Simulation summary

NaScSTe (R3m, No. 160), R3m chemical order, 50% hetero-pairs | DFT (PBE) | energy relative to the R3m ordering with 33% unlike pairs: 16.34 meV per atom